| Compound | Symmetry | System | Method | Remark | Result | experimental value |
|---|---|---|---|---|---|---|
| D011 nickel trialuminide | - | - | r2SCAN meta-GGA | - | E_form -0.41 eV atom⁻¹ | formation enthalpy -150.7 kJ/mol (ε) |
| Cd2Si2AsP3 | C2 | (11-1) surface, ending in As over CdSi, from the bulk band edges | HSE06 hybrid DFT | - | VBM depth below vacuum 5.67 eV | - |
| RbNaZn2P2 | P-3m1, trigonal | P vacancy (V_P) | DD-RSH-CAM | further charges may be stable | (2+/3+) charge transition level above the VBM 0.06 eV; (2+/3+) charge transition level below the CBM 1.76 eV; (+/2+) charge transition level above the VBM 0.30 eV; (+/2+) charge transition level below the CBM 1.52 eV; (0/+) charge transition level above the VBM 1.41 eV; (0/+) charge transition level below the CBM 0.41 eV | - |
| Pb0.244Zn0.756S | F-43m, cubic | random substitutional alloy | HSE06 hybrid DFT | The cell didn't keep the structure that is given, since its atoms moved up to 1.6 Å from their sites and it was strained by 4%, so its values are those of a distorted form | calculated bandgap energy 2.47 eV | - |
| ordered Mg0.75Cd0.25Te | P-43m, cubic | - | r2SCAN+rVV10 with HSE06 band edges | - | n-type doping limit below the CBM 0.16 eV | - |
| calcium gallate | P2_1/c, monoclinic | Ga interstitial (Ga_i) | DD-RSH-CAM | - | (+/3+) charge transition level above the VBM 4.43 eV; (+/3+) charge transition level below the CBM 2.38 eV | - |
| gamma-silicon nitride(111) | Fd-3m, cubic | terminated by half a layer of Si, with Si and 4 N beneath | r2SCAN meta-GGA | - | work function φ 5.47 eV | - |
| monoclinic HfO2 | P21/c | N on O's site next to S on O's site | r2SCAN meta-GGA | a level of N_O–S_O may be missing | association energy for N_O′ + S_O•• -> (N_O-S_O)• (isolated defects minus complex) 1.89 eV; association energy for N_O′ + S_O× -> (N_O-S_O)′ (isolated defects minus complex) 0.12 eV | - |
| BaIn2Se4 | Fddd, orthorhombic | substitutional N on the Se site (N_Se), 32h site at (0.0, 0.09, 0.25), under the most favorable growth conditions for the defect | r2SCAN+rVV10 with HSE06 band edges | - | E_form (EF at midgap) 2.78 eV | - |
| SrSe2F10(40-1) | C2/c, monoclinic | terminated by half a layer of F, with SeF, F, F, half a layer of F, Sr, 2 F, F, F, SeF, SeF, F, F, 2 F and Sr beneath, from the bulk band edges | r2SCAN+rVV10 | - | CBM depth below vacuum 3.05 eV | - |
| Ti2FePtSb2 | I-42d, tetragonal | substitutional N on the Sb site (N_Sb), at the chemical potential limit most favorable to the defect | r2SCAN with HSE06 band edges | - | formation energy at the VBM for charge state +2 4.96 eV; formation energy at the VBM for charge state +1 5.35 eV; formation energy at the VBM for charge state -1 6.97 eV; formation energy at the VBM for charge state -3 8.23 eV; formation energy at the VBM for charge state -4 9.21 eV | - |
| ZnSnAsP(011) | I2_12_12_1, orthorhombic | terminated by half a layer of As, with Zn beneath, from the bulk band edges | HSE06 hybrid DFT | - | CBM depth below vacuum 3.68 eV | - |